Relaxed structures from a DFT study of Cl on Se's site in Zn4SeS3 (P-43m)

They can include metastable forms and reference structures, such as a clean host or a free molecule. Learned potentials proposed many of the starting structures, and made any amorphous part.

A periodic cell (ClS18Se5Zn24, charge +1), relaxed in r2SCAN:
48
Lattice="-5.4591 -5.4591 5.4591 -5.4591 5.4591 5.4591 -5.4591 0 -10.9182" pbc="T T T"
Zn -6.857 1.404 -6.838
S -8.194 -2.737 -5.48
Se -5.464 0.001 -5.451
S -8.197 2.748 -5.448
Zn -6.859 -1.402 -4.052
Zn -9.512 1.39 -4.057
Zn -9.435 -3.974 -3.981
S -10.932 -2.739 -2.738
S -8.189 -0.002 -2.733
S -2.721 -0.009 -2.723
S -10.905 2.75 -2.745
S -5.457 2.729 -2.728
Zn -6.858 -4.055 -1.408
Zn -9.507 -1.405 -1.4
Zn -4.085 -1.388 -1.402
Zn -12.295 1.402 -1.405
Zn -6.865 1.405 -1.403
Zn -9.52 4.069 -1.381
S -8.187 -2.74 -0.002
Se -10.907 0.002 -0.012
Se -5.47 0.005 0.006
S -8.187 2.735 -0.002
Zn -9.52 -4.053 1.402
Zn -12.292 -1.389 1.399
Zn -6.868 -1.403 1.397
Zn -9.512 1.405 1.397
Zn -4.08 1.403 1.399
Zn -6.857 4.07 1.378
Zn -1.48 -1.468 1.473
S -5.445 -2.74 2.735
S -13.656 -0.011 2.717
S -8.188 -0.001 2.727
S -2.723 0.018 2.725
S -10.917 2.728 2.725
S -5.472 2.747 2.738
Zn -6.939 -3.98 3.978
Zn -9.514 -1.401 4.049
Zn -4.063 -1.387 4.06
Zn -6.864 1.389 4.054
Se -10.912 0.002 5.444
S -8.181 2.746 5.442
S -8.18 -2.738 5.473
Se -5.457 0.007 5.457
Cl -5.457 5.454 5.456
Zn -9.521 1.402 6.836
Zn -6.853 -1.387 6.854
S -8.193 0.018 8.19
Zn -9.443 -1.464 9.442

A periodic cell (ClS18Se5Zn24, charge -1), relaxed in r2SCAN with forces of up to 0.11 eV/Å left:
48
Lattice="-5.4591 -5.4591 5.4591 -5.4591 5.4591 5.4591 -5.4591 0 -10.9182" pbc="T T T"
Zn -6.804 1.408 -6.98
S -8.081 -2.615 -5.536
Se -5.448 0.005 -5.521
S -8.096 2.646 -5.478
Zn -9.08 -4.517 -4.528
Zn -6.836 -1.343 -4.066
Zn -9.498 1.394 -4.129
Zn -12.262 -1.475 -4.045
S -10.818 -2.89 -2.912
S -13.543 0.024 -2.791
S -2.828 -0.032 -2.804
S -10.872 2.801 -2.834
S -8.216 -0.011 -2.738
S -5.444 2.697 -2.71
Zn -9.588 -1.492 -1.513
Zn -12.256 1.474 -1.483
Zn -4.096 -1.409 -1.395
Zn -6.882 1.373 -1.403
Zn -9.484 4.06 -1.409
Zn -6.836 -4.038 -1.344
Zn -14.434 -0.723 -0.721
Cl -0.711 -0.133 -0.146
Se -10.932 -0.035 -0.064
S -8.213 -2.708 -0.013
Se -5.484 -0.011 0.023
S -8.215 2.687 -0.002
Zn -9.555 -4.054 1.343
Zn -12.301 -1.444 1.412
Zn -6.885 -1.416 1.419
Zn -9.553 1.351 1.374
Zn -1.628 -1.505 1.463
Zn -4.189 1.473 1.478
Zn -6.873 3.96 1.453
S -8.225 -0.017 2.737
S -2.81 0.016 2.724
S -10.933 2.719 2.713
S -5.506 -2.773 2.783
S -13.526 -0.045 2.836
S -5.469 2.806 2.837
Zn -7.12 -3.982 3.967
Zn -6.866 1.43 4.017
Zn -9.567 -1.375 4.084
Zn -4.09 -1.381 4.085
Se -5.501 0.003 5.448
S -8.273 -2.704 5.496
Se -10.973 -0.035 5.519
S -8.303 2.64 5.456
Zn -9.566 1.32 6.92

A periodic cell (ClS18Se5Zn24, atomic moments summing to 0.5 μB), relaxed in r2SCAN:
48
Lattice="-5.4591 -5.4591 5.4591 -5.4591 5.4591 5.4591 -5.4591 0 -10.9182" pbc="T T T"
Zn -6.93 1.46 -6.89
S -8.196 -2.73 -5.457
Se -5.486 0.032 -5.483
S -8.192 2.73 -5.354
Zn -6.853 -1.38 -4.068
Zn -9.468 -4.014 -4.018
Zn -12.374 -1.419 -3.998
Zn -9.525 1.363 -4.046
S -10.887 2.764 -2.751
S -10.884 -2.738 -2.733
S -5.461 -2.721 -2.74
S -8.177 -0.009 -2.716
S -2.736 0.005 -2.734
S -5.455 2.728 -2.72
Zn -6.859 -4.051 -1.408
Zn -9.498 -1.408 -1.396
Zn -4.091 -1.372 -1.408
Zn -6.856 1.401 -1.39
Zn -12.294 1.45 -1.407
Zn -9.528 4.091 -1.382
S -8.179 -2.734 0.008
Se -10.914 0.008 -0.018
Se -5.438 0.031 0.025
S -8.203 2.741 -0.014
Zn -9.534 -4.053 1.392
Zn -12.288 -1.384 1.412
Zn -6.851 -1.386 1.391
Zn -9.517 1.403 1.396
Zn -6.879 4.083 1.37
Zn -4.03 1.467 1.461
S -5.465 -2.736 2.734
S -13.653 0.002 2.719
S -8.196 -0.007 2.719
S -2.733 -0.047 2.727
S -5.564 2.738 2.722
Zn -6.904 -4.021 4
Zn -9.513 -1.404 4.048
Zn -4.081 -1.404 4.075
Zn -6.872 1.376 4.062
S -8.175 -2.737 5.424
Se -10.91 0.01 5.445
S -8.182 2.764 5.419
Cl -5.509 -5.388 5.507
Se -5.487 -0.019 5.48
Zn -9.519 1.447 6.828
Zn -6.91 3.996 6.901
S -8.185 0.128 8.178
Zn -8.955 -1.944 8.957

A periodic cell (ClS18Se5Zn24, atomic moments summing to 0.4 μB), relaxed in r2SCAN with forces of up to 0.11 eV/Å left:
48
Lattice="-5.4591 -5.4591 5.4591 -5.4591 5.4591 5.4591 -5.4591 0 -10.9182" pbc="T T T"
S -8.203 0.062 -8.172
Zn -9.203 3.744 -7.168
Zn -6.871 1.468 -6.863
S -8.201 -2.724 -5.45
Se -5.473 0.024 -5.465
S -8.173 2.74 -5.381
Zn -6.863 -1.393 -4.061
Zn -9.505 1.365 -4.051
Zn -9.5 -4.031 -4.047
Zn -12.326 -1.405 -4.048
S -10.898 -2.724 -2.742
S -5.465 -2.727 -2.748
S -8.172 -0.007 -2.716
S -2.72 0.018 -2.722
S -10.831 2.741 -2.726
Zn -6.854 -4.048 -1.407
Zn -9.507 -1.398 -1.397
Zn -4.092 -1.367 -1.431
Zn -6.855 1.405 -1.389
Zn -12.324 1.471 -1.433
Zn -9.497 4.097 -1.375
S -8.19 -2.735 -0.003
Se -10.93 0.019 -0.029
Se -5.449 0.014 0.021
S -8.185 2.739 0.001
Zn -9.522 -4.047 1.405
Zn -12.285 -1.363 1.424
Zn -6.873 -1.4 1.393
Zn -9.523 1.404 1.384
Zn -4.056 1.464 1.418
Zn -6.873 4.1 1.373
S -10.914 -2.725 2.741
S -5.479 -2.724 2.737
S -13.656 0.018 2.719
S -8.204 -0.007 2.71
S -5.535 2.741 2.721
Zn -6.877 -4.03 4.043
Zn -4.044 -1.407 4.036
Zn -6.869 1.365 4.044
Zn -9.516 -1.392 4.057
S -8.176 -2.723 5.444
S -8.201 2.739 5.368
Cl -5.461 -5.384 5.459
Se -10.899 0.027 5.463
Se -5.456 -0.01 5.454
Zn -9.495 1.474 6.862
Zn -7.196 3.72 7.188
S -8.174 0.052 8.167

A periodic cell (ClS18Se5Zn24, charge -1), relaxed in r2SCAN:
48
Lattice="-5.4591 -5.4591 5.4591 -5.4591 5.4591 5.4591 -5.4591 0 -10.9182" pbc="T T T"
Zn -6.882 -1.433 -9.464
S -8.131 0.022 -8.188
Zn -9.459 -1.395 -6.87
Zn -6.79 1.373 -6.834
S -8.142 -2.726 -5.453
S -8.194 2.727 -5.502
Se -5.358 0.087 -5.398
Cl -10.829 5.397 -5.41
Zn -6.802 -1.339 -4.09
Zn -9.525 1.4 -4.095
Zn -9.451 -4.011 -4.04
S -10.92 -2.753 -2.783
S -5.479 -2.705 -2.751
S -8.192 0.023 -2.784
S -2.697 -0.167 -2.702
S -13.601 0.011 -2.722
S -10.892 2.747 -2.737
S -5.585 2.724 -2.74
Zn -9.52 -1.383 -1.493
Zn -4.101 -1.391 -1.361
Zn -6.847 1.345 -1.369
Zn -12.276 1.399 -1.39
Zn -9.526 4.114 -1.385
S -8.184 -2.729 -0.215
S -8.175 2.757 -0.063
Se -10.879 -0.003 -0.01
Se -5.553 -0.096 0.087
Zn -12.328 -1.404 1.356
Zn -4.105 1.34 1.381
Zn -9.507 1.513 1.37
Zn -6.821 4.065 1.351
Zn -9.273 -3.825 1.58
Zn -7.091 -1.628 1.605
S -13.654 -0.014 2.674
S -8.195 0.183 2.708
S -5.418 2.754 2.73
S -5.256 -2.782 2.763
Zn -7.518 -3.375 3.373
Zn -9.358 -1.527 3.876
Zn -12.271 1.359 4.011
Zn -6.851 1.482 4.044
Se -10.846 -0.048 5.378
Se -5.461 0.005 5.417
S -8.15 2.762 5.48
S -8.197 -2.769 5.584
Zn -6.854 -1.404 6.833
Zn -9.495 1.367 6.813
Zn -9.45 -1.421 9.446

A periodic cell (ClS18Se5Zn24, charge -1), relaxed in r2SCAN with forces of up to 0.11 eV/Å left:
48
Lattice="-5.4591 -5.4591 5.4591 -5.4591 5.4591 5.4591 -5.4591 0 -10.9182" pbc="T T T"
S -8.316 0.009 -8.06
Zn -6.782 1.398 -6.902
Zn -9.598 -1.419 -6.76
S -8.182 -2.711 -5.467
Se -5.466 -0.035 -5.433
S -8.078 2.588 -5.409
Zn -9.502 1.385 -4.059
Zn -12.282 -1.444 -4.013
Zn -6.918 -1.388 -4.026
S -10.894 -2.786 -2.785
S -10.889 2.81 -2.771
S -5.504 -2.7 -2.675
S -8.225 0.001 -2.661
S -2.824 0.001 -2.707
S -5.461 2.732 -2.662
Zn -6.96 -4.012 -1.38
Zn -9.647 -1.434 -1.422
Zn -12.297 1.47 -1.447
Zn -9.486 4.091 -1.369
Zn -4.138 -1.353 -1.326
Zn -6.895 1.409 -1.34
Zn -14.677 -1.053 -1.027
S -8.255 -2.682 0.047
Se -10.953 0.03 0.024
Se -5.484 0.063 0.115
S -8.194 2.751 0.076
Cl -0.819 0.292 0.28
Zn -14.572 0.62 0.619
Zn -9.581 -4.049 1.402
Zn -12.332 -1.434 1.437
Zn -9.565 1.425 1.437
Zn -6.911 -1.378 1.452
Zn -6.847 4.057 1.515
Zn -1.631 -1.466 1.564
Zn -4.131 1.517 1.571
S -5.538 -2.757 2.803
S -13.635 -0.014 2.765
S -8.205 0.064 2.789
S -5.406 2.926 2.953
Zn -7.154 -3.901 4.017
Zn -9.608 -1.285 4.102
Zn -6.838 1.491 4.11
S -8.345 -2.608 5.522
Se -5.504 0.025 5.493
Se -11.033 0.054 5.508
S -8.282 2.737 5.499
Zn -9.58 1.372 6.902
S -8.099 0.075 8.084

A periodic cell (ClS18Se5Zn24, charge -1), relaxed in r2SCAN:
48
Lattice="-5.4591 -5.4591 5.4591 -5.4591 5.4591 5.4591 -5.4591 0 -10.9182" pbc="T T T"
Zn -7.059 1.595 -7.047
Zn -9.576 -1.418 -6.797
Se -5.538 0.084 -5.538
S -8.178 -2.717 -5.432
Se -11.003 -0.083 -5.369
S -8.253 2.746 -5.309
Zn -6.84 -1.339 -4.072
Zn -9.539 1.333 -4.052
Zn -9.421 -4.046 -4.03
Zn -12.503 -1.588 -3.866
S -2.754 -0.008 -2.782
S -10.759 -2.747 -2.726
S -5.459 -2.696 -2.733
S -8.156 0.01 -2.692
S -13.669 0.209 -2.706
S -5.455 2.723 -2.738
S -10.865 2.758 -2.743
Zn -6.838 -4.049 -1.398
Zn -9.459 -1.39 -1.371
Zn -4.097 -1.333 -1.389
Zn -6.824 1.402 -1.365
Zn -12.296 1.481 -1.408
Zn -9.545 4.126 -1.385
S -8.147 -2.726 0.024
Se -10.924 0.008 -0.015
S -8.226 2.743 -0.038
Se -5.393 0.083 0.075
Cl -0.085 0.077 0.072
Zn -9.555 -4.061 1.351
Zn -12.306 -1.417 1.397
Zn -6.838 -1.344 1.39
Zn -9.53 1.417 1.39
Zn -6.887 4.039 1.365
Zn -3.882 1.582 1.581
S -5.478 -2.722 2.722
S -2.744 -0.152 2.738
S -13.615 -0.006 2.73
S -8.21 0.013 2.709
S -5.617 2.751 2.763
Zn -6.9 -4.052 3.938
Zn -9.519 -1.4 4.013
Zn -6.849 1.342 4.085
S -8.171 -2.758 5.307
S -8.193 2.755 5.393
Se -10.902 -0.002 5.456
Zn -9.512 1.47 6.836
Zn -6.918 3.936 6.904
Zn -8.828 -2.056 8.816

A periodic cell (ClS36Se11Zn48, charge +1), relaxed in r2SCAN:
96
Lattice="5.4591 10.9182 5.4591 5.4591 5.4591 -10.9182 -5.4591 10.9182 -5.4591" pbc="T T T"
S 0.016 13.661 -13.654
Zn 1.399 14.984 -12.286
S 2.734 8.185 -10.903
Se 0 10.918 -10.911
S 2.731 13.648 -10.915
Se 0.001 16.378 -10.903
S 2.723 19.103 -10.927
Zn 4.06 9.549 -9.517
Zn 1.404 12.322 -9.508
Zn -1.406 14.974 -9.518
Zn 4.054 14.986 -9.52
Zn 1.408 17.782 -9.507
Zn 4.047 20.427 -9.527
S 2.743 5.478 -8.194
S 5.446 8.176 -8.204
S -2.737 10.936 -8.174
S 2.732 10.925 -8.182
S 0.001 13.655 -8.184
S 5.458 13.654 -8.19
S 2.729 16.382 -8.185
S 5.453 19.106 -8.191
S 2.735 21.837 -8.19
Zn 1.401 9.515 -6.866
Zn 6.853 9.518 -6.86
Zn -1.366 12.318 -6.85
Zn 1.399 14.991 -6.853
Zn 6.83 14.982 -6.857
Zn 4.046 17.786 -6.858
Zn 9.435 17.871 -6.94
Zn 1.394 20.437 -6.873
Zn 6.842 20.436 -6.867
Zn 4.062 23.226 -6.861
Zn 4.069 6.861 -6.825
Zn 4.061 12.329 -6.85
Se 0.005 5.46 -5.458
S 2.733 8.195 -5.457
Se 0.016 10.918 -5.459
Se 5.469 10.927 -5.463
S -2.746 13.635 -5.473
S 2.722 13.652 -5.459
S 8.204 13.662 -5.473
Se 5.446 16.383 -5.458
S 2.717 19.114 -5.458
S -2.738 8.202 -5.441
Se -0.004 16.385 -5.448
Zn 1.41 6.862 -4.054
Zn -1.367 9.526 -4.06
Zn 4.065 9.531 -4.06
Zn 1.411 12.323 -4.05
Zn 6.865 12.316 -4.052
Zn -1.402 14.977 -4.066
Zn 4.045 14.978 -4.065
Zn 1.406 17.776 -4.052
Zn 6.828 17.773 -4.058
Zn 4.05 20.433 -4.068
Zn -3.974 12.399 -3.975
Zn 9.436 14.896 -3.969
S 0.014 2.725 -2.725
S -2.727 5.455 -2.727
S 2.736 5.464 -2.726
S 0.004 8.19 -2.729
S 5.458 8.192 -2.736
S -2.738 10.906 -2.737
S 2.733 10.923 -2.73
S -0.009 13.644 -2.736
S 5.46 13.654 -2.742
S -2.731 16.372 -2.73
S 2.727 16.379 -2.724
S -0.015 19.121 -2.713
S 5.448 19.108 -2.726
Zn 1.486 20.356 -1.478
Zn 1.399 4.089 -1.4
Zn -1.399 6.866 -1.4
Zn 4.068 6.869 -1.397
Zn 1.399 9.528 -1.404
Zn -1.393 12.32 -1.393
Zn 4.059 12.327 -1.413
Zn 1.391 14.969 -1.412
Zn 6.848 14.974 -1.408
Zn -1.396 17.744 -1.395
Zn 4.056 17.768 -1.396
Se 0.003 5.472 0.004
S 2.727 8.195 -0.001
Se 0.004 10.923 0.005
Se 5.458 10.924 -0.014
S 2.726 13.646 -0.006
S 8.191 13.65 -0.011
Se 0.001 16.362 0.001
Zn 1.411 6.868 1.411
Zn 4.061 9.523 1.371
Zn 1.401 12.325 1.403
Zn 6.859 12.313 1.368
Zn 4.05 14.976 1.383
Zn 1.397 17.749 1.398
S 2.743 10.909 2.744
Cl 5.457 10.919 5.456

A periodic cell (ClS36Se11Zn48, charge -1), relaxed in r2SCAN:
96
Lattice="5.4591 10.9182 5.4591 5.4591 5.4591 -10.9182 -5.4591 10.9182 -5.4591" pbc="T T T"
S -0.005 13.695 -13.688
Zn 1.416 15.004 -12.319
S 2.677 8.241 -10.913
Se 0.008 10.952 -10.938
S 2.748 13.638 -10.946
Se 0.008 16.398 -10.936
S 2.727 19.125 -10.935
Zn 4.14 9.455 -9.504
Zn 1.455 12.303 -9.536
Zn -1.366 14.982 -9.534
Zn 4.061 14.969 -9.54
Zn 1.417 17.787 -9.528
Zn 4.047 20.456 -9.539
S 5.562 8.024 -8.368
S -2.645 10.977 -8.251
S -0.001 8.196 -8.192
S 2.76 10.884 -8.214
S 5.449 13.631 -8.208
S 0.089 13.685 -8.231
S 2.762 16.397 -8.208
S 0.016 19.116 -8.19
S 5.453 19.131 -8.205
S 2.726 21.851 -8.194
Zn 6.824 9.413 -6.995
Zn 9.306 17.866 -6.968
Zn 4.127 6.887 -6.947
Zn 1.407 9.531 -6.862
Zn 4.064 12.288 -6.873
Zn -1.341 12.392 -6.915
Zn 1.434 15.012 -6.862
Zn 6.842 14.969 -6.878
Zn 4.063 17.806 -6.859
Zn 6.843 20.479 -6.876
Zn 4.069 23.266 -6.878
Zn 1.408 20.455 -6.848
Zn -3.535 10.215 -6.177
S 2.735 2.738 -5.459
S 2.751 8.171 -5.505
Se 5.449 10.832 -5.525
Se 0.007 10.929 -5.466
S 2.739 13.635 -5.477
S 8.095 13.561 -5.478
S -2.583 13.792 -5.51
Cl 10.179 16.275 -5.54
Se 5.449 16.375 -5.471
S 2.735 19.122 -5.458
Se 0.004 5.442 -5.437
S -2.647 8.137 -5.42
Se 0.087 16.437 -5.442
Zn -3.612 11.882 -4.53
Zn 1.453 6.842 -4.082
Zn 4.052 9.492 -4.078
Zn 6.783 12.237 -4.086
Zn 1.403 12.316 -4.062
Zn 4.043 14.973 -4.07
Zn 6.837 17.777 -4.061
Zn 4.07 20.448 -4.081
Zn -1.351 9.487 -4.011
Zn 9.279 14.847 -3.969
Zn -1.328 15.057 -4.048
Zn 1.361 17.894 -3.966
S 0.002 2.698 -2.681
S -2.721 5.471 -2.735
S 2.769 5.459 -2.739
S 0.081 8.159 -2.72
S 2.738 10.905 -2.741
S 5.437 13.622 -2.743
S 0.035 13.67 -2.72
S -2.714 16.379 -2.719
S 2.736 16.392 -2.746
S 8.125 16.379 -2.682
S -2.611 10.883 -2.619
S 0.055 19.215 -2.609
Zn 1.429 4.079 -1.391
Zn -1.366 6.858 -1.419
Zn 4.095 6.851 -1.385
Zn 1.444 9.501 -1.379
Zn -1.356 12.349 -1.365
Zn 4.044 12.301 -1.395
Zn 6.819 14.946 -1.378
Zn 1.423 15.01 -1.394
Zn -1.354 17.826 -1.444
Zn 4.073 17.756 -1.405
Se 0.009 5.46 0
S 2.765 8.178 0.012
Se 0.023 10.902 -0.005
Se 5.449 10.917 0.011
S 2.739 13.659 0.006
Se -0.001 16.393 -0.004
Zn 1.426 6.847 1.4
Zn 1.369 12.332 1.365
Zn 6.869 12.306 1.405
Zn 4.077 14.967 1.43
Zn 1.414 17.794 1.375
Zn 4.121 9.461 1.456
S 2.667 10.9 2.654

A periodic cell (ClS18Se5Zn24, charge -1), relaxed in r2SCAN:
48
Lattice="-5.4591 -5.4591 5.4591 -5.4591 5.4591 5.4591 -5.4591 0 -10.9182" pbc="T T T"
Zn -6.904 1.483 -6.838
Se -5.51 0.004 -5.468
S -8.221 2.768 -5.401
S -8.23 -2.759 -5.329
Zn -9.555 1.338 -4.1
Zn -9.506 -4.05 -3.958
Zn -6.889 -1.393 -4.029
S -2.796 -0.009 -2.756
S -10.796 2.744 -2.77
S -10.934 -2.725 -2.739
S -5.501 -2.733 -2.729
S -8.199 0.011 -2.715
Zn -12.488 1.564 -1.562
Zn -6.853 -4.072 -1.359
Zn -9.577 -1.355 -1.407
Zn -4.105 -1.409 -1.411
Zn -6.88 1.415 -1.394
Zn -9.529 4.051 -1.38
Se -11 0.073 -0.069
S -8.256 -2.724 -0.04
Se -5.487 0.007 0.008
S -8.189 2.747 0.024
Zn -9.57 -4.043 1.38
Zn -6.953 -1.391 1.362
Zn -12.305 -1.343 1.386
Zn -9.577 1.407 1.371
Zn -4.102 1.477 1.396
Zn -6.853 4.12 1.37
Zn -2.103 -2.049 2.08
S -5.666 -2.754 2.716
S -10.945 -2.702 2.73
S -8.251 0.008 2.688
S -2.722 0.215 2.692
S -5.528 2.758 2.731
S -13.653 -0.011 2.763
Zn -3.887 -1.619 3.817
Zn -7.01 -4.045 4.011
Zn -6.86 1.335 4.043
Zn -4.027 3.952 4.001
Zn -9.581 -1.332 4.069
Se -5.39 -0.086 5.346
S -8.151 2.755 5.289
Cl -5.406 -5.368 5.375
S -8.233 -2.707 5.422
Se -10.867 0.094 5.538
Zn -6.828 -1.401 6.783
Zn -9.34 1.627 7.053
S -8.197 -0.131 8.175

A periodic cell (ClS18Se5Zn24, charge -1), relaxed in r2SCAN:
48
Lattice="-5.4591 -5.4591 5.4591 -5.4591 5.4591 5.4591 -5.4591 0 -10.9182" pbc="T T T"
Zn -6.913 -1.426 -9.456
Zn -9.496 -1.401 -6.868
Zn -6.858 1.358 -6.808
S -8.179 -2.778 -5.62
S -8.21 2.758 -5.492
Se -5.532 -0.069 -5.369
Se -10.899 0 -5.448
Zn -9.515 1.473 -4.061
Zn -4.094 1.352 -4.031
Zn -7.027 -1.579 -3.857
Zn -8.841 -3.374 -3.387
S -11.091 -2.784 -2.758
S -2.693 -0.004 -2.698
S -8.17 0.178 -2.725
S -10.937 2.756 -2.746
Zn -7.071 -3.829 -1.612
Zn -9.305 -1.595 -1.6
Zn -4.009 -1.389 -1.368
Zn -12.267 1.348 -1.411
Zn -6.85 1.501 -1.392
Zn -9.549 4.066 -1.352
Se -10.821 -0.079 -0.094
Se -5.479 -0.008 0
S -8.178 2.754 0.039
S -8.189 -2.739 0.171
Zn -12.269 -1.388 1.355
Zn -9.5 1.353 1.356
Zn -4.087 1.407 1.378
Zn -6.832 4.118 1.359
Zn -6.85 -1.402 1.466
S -10.88 -2.706 2.734
S -13.676 -0.169 2.698
S -2.749 0.023 2.699
S -10.745 2.727 2.738
S -5.469 2.756 2.72
S -5.441 -2.753 2.759
S -8.158 0.019 2.759
Zn -6.903 -4.009 4.028
Zn -9.542 -1.343 4.066
Zn -6.836 1.405 4.074
S -8.21 -2.726 5.442
Se -10.995 0.082 5.367
Cl -5.53 5.391 5.388
S -8.162 2.726 5.488
Zn -9.575 1.372 6.814
Zn -6.889 -1.4 6.859
S -8.229 0.017 8.158
Zn -9.469 -1.431 9.449

A periodic cell (ClS18Se5Zn24, charge +1), relaxed in HSE06:
48
Lattice="-5.4591 -5.4591 5.4591 -5.4591 5.4591 5.4591 -5.4591 0 -10.9182" pbc="T T T"
Zn -6.857 1.404 -6.838
S -8.194 -2.737 -5.48
Se -5.464 0.001 -5.451
S -8.197 2.748 -5.448
Zn -6.859 -1.402 -4.052
Zn -9.512 1.39 -4.057
Zn -9.435 -3.974 -3.981
S -10.932 -2.739 -2.738
S -8.189 -0.002 -2.733
S -2.721 -0.009 -2.723
S -10.905 2.75 -2.745
S -5.457 2.729 -2.728
Zn -6.858 -4.055 -1.408
Zn -9.507 -1.405 -1.4
Zn -4.085 -1.388 -1.402
Zn -12.295 1.402 -1.405
Zn -6.865 1.405 -1.403
Zn -9.52 4.069 -1.381
S -8.187 -2.74 -0.002
Se -10.907 0.002 -0.012
Se -5.47 0.005 0.006
S -8.187 2.735 -0.002
Zn -9.52 -4.053 1.402
Zn -12.292 -1.389 1.399
Zn -6.868 -1.403 1.397
Zn -9.512 1.405 1.397
Zn -4.08 1.403 1.399
Zn -6.857 4.07 1.378
Zn -1.48 -1.468 1.473
S -5.445 -2.74 2.735
S -13.656 -0.011 2.717
S -8.188 -0.001 2.727
S -2.723 0.018 2.725
S -10.917 2.728 2.725
S -5.472 2.747 2.738
Zn -6.939 -3.98 3.978
Zn -9.514 -1.401 4.049
Zn -4.063 -1.387 4.06
Zn -6.864 1.389 4.054
Se -10.912 0.002 5.444
S -8.181 2.746 5.442
S -8.18 -2.738 5.473
Se -5.457 0.007 5.457
Cl -5.457 5.454 5.456
Zn -9.521 1.402 6.836
Zn -6.853 -1.387 6.854
S -8.193 0.018 8.19
Zn -9.443 -1.464 9.442

A periodic cell (ClS18Se5Zn24, net moment 1 μB), relaxed in HSE06:
48
Lattice="-5.4591 -5.4591 5.4591 -5.4591 5.4591 5.4591 -5.4591 0 -10.9182" pbc="T T T"
Zn -6.92 1.468 -6.89
S -8.196 -2.727 -5.45
Se -5.489 0.027 -5.484
S -8.196 2.726 -5.358
Zn -6.855 -1.377 -4.061
Zn -9.472 -4.026 -4.027
Zn -12.371 -1.426 -4
Zn -9.533 1.362 -4.048
S -10.874 -2.735 -2.737
S -5.458 -2.721 -2.742
S -8.182 -0.002 -2.711
S -2.73 0.003 -2.74
S -5.459 2.73 -2.724
S -10.891 2.762 -2.749
Zn -6.854 -4.047 -1.406
Zn -9.498 -1.404 -1.388
Zn -4.089 -1.368 -1.409
Zn -6.849 1.398 -1.385
Zn -12.297 1.451 -1.403
Zn -9.527 4.093 -1.391
S -8.178 -2.735 0.012
Se -10.915 0.013 -0.017
Se -5.437 0.026 0.031
S -8.204 2.741 -0.024
Cl -0.058 0.057 0.051
Zn -9.539 -4.057 1.39
Zn -12.293 -1.384 1.406
Zn -6.856 -1.381 1.395
Zn -9.515 1.407 1.39
Zn -6.876 4.076 1.365
Zn -4.031 1.468 1.457
S -5.47 -2.732 2.736
S -13.645 0.007 2.719
S -8.203 -0.002 2.721
S -2.73 -0.032 2.729
S -5.565 2.732 2.727
Zn -6.9 -4.029 4.006
Zn -9.518 -1.402 4.049
Zn -4.072 -1.404 4.069
Zn -6.868 1.366 4.071
S -8.175 -2.736 5.422
Se -10.907 0.014 5.448
S -8.181 2.765 5.415
Se -5.478 -0.032 5.478
Zn -9.521 1.452 6.828
Zn -6.914 4.001 6.901
S -8.181 0.127 8.172
Zn -8.965 -1.935 8.963

A periodic cell (ClS18Se5Zn24, charge -1), relaxed in HSE06:
48
Lattice="-5.4591 -5.4591 5.4591 -5.4591 5.4591 5.4591 -5.4591 0 -10.9182" pbc="T T T"
Zn -6.795 1.403 -6.991
S -8.075 -2.602 -5.534
Se -5.454 0.007 -5.518
S -8.087 2.636 -5.485
Zn -9.087 -4.509 -4.52
Zn -6.833 -1.337 -4.059
Zn -9.499 1.392 -4.137
Zn -12.256 -1.487 -4.048
S -10.803 -2.904 -2.928
S -13.541 0.01 -2.795
S -2.834 -0.027 -2.809
S -10.87 2.8 -2.832
S -8.218 -0.004 -2.736
S -5.446 2.694 -2.709
Zn -9.588 -1.498 -1.52
Zn -12.258 1.471 -1.478
Zn -4.094 -1.407 -1.393
Zn -6.881 1.37 -1.395
Zn -9.487 4.067 -1.405
Zn -6.83 -4.03 -1.338
Zn -14.445 -0.732 -0.724
Cl -0.739 -0.137 -0.149
Se -10.926 -0.041 -0.069
S -8.209 -2.699 -0.009
Se -5.475 -0.007 0.024
S -8.216 2.689 0.001
Zn -9.561 -4.051 1.334
Zn -12.304 -1.44 1.414
Zn -6.878 -1.406 1.418
Zn -9.554 1.346 1.372
Zn -1.631 -1.516 1.467
Zn -4.183 1.476 1.478
Zn -6.87 3.968 1.453
S -8.222 -0.015 2.743
S -2.814 0.011 2.724
S -10.928 2.719 2.713
S -5.508 -2.774 2.779
S -13.52 -0.037 2.849
S -5.464 2.811 2.838
Zn -7.123 -3.977 3.961
Zn -6.859 1.432 4.024
Zn -9.574 -1.369 4.085
Zn -4.097 -1.383 4.088
Se -5.504 0 5.45
S -8.277 -2.699 5.489
Se -10.973 -0.03 5.52
S -8.311 2.634 5.456
Zn -9.568 1.311 6.923

A periodic cell (ClS18Se5Zn24, charge +1), relaxed in DD-RSH-CAM:
48
Lattice="-5.4591 -5.4591 5.4591 -5.4591 5.4591 5.4591 -5.4591 0 -10.9182" pbc="T T T"
Zn -6.855 1.404 -6.832
S -8.202 -2.743 -5.482
Se -5.465 0.001 -5.449
S -8.202 2.753 -5.449
Zn -6.862 -1.402 -4.06
Zn -9.515 1.388 -4.06
Zn -9.455 -3.995 -4.002
S -10.906 2.753 -2.751
S -10.933 -2.743 -2.746
S -8.192 -0.005 -2.733
S -2.714 -0.011 -2.713
S -5.455 2.725 -2.729
Zn -14.917 -1.445 -1.458
Zn -6.856 -4.063 -1.405
Zn -9.515 -1.405 -1.399
Zn -4.088 -1.392 -1.402
Zn -12.289 1.402 -1.403
Zn -6.863 1.4 -1.401
Zn -9.521 4.072 -1.382
S -8.188 -2.741 -0.003
Se -10.906 0.004 -0.01
Se -5.468 0.001 0.007
S -8.19 2.734 -0.004
Zn -9.518 -4.062 1.402
Zn -12.289 -1.389 1.397
Zn -6.861 -1.407 1.395
Zn -9.512 1.4 1.399
Zn -4.088 1.405 1.398
Zn -6.858 4.069 1.376
Zn -1.46 -1.447 1.457
S -5.44 -2.743 2.743
S -13.661 -0.009 2.709
S -8.183 -0.008 2.729
S -2.718 0.024 2.717
S -10.923 2.725 2.721
S -5.47 2.757 2.747
Zn -6.922 -3.994 3.997
Zn -9.514 -1.404 4.055
Zn -4.062 -1.377 4.06
Zn -6.862 1.389 4.054
Se -10.911 -0.003 5.447
S -8.172 2.756 5.445
Cl -5.459 -5.458 5.454
S -8.174 -2.741 5.478
Se -5.46 0.01 5.457
Zn -9.523 1.405 6.827
Zn -6.855 -1.378 6.856
S -8.201 0.024 8.194
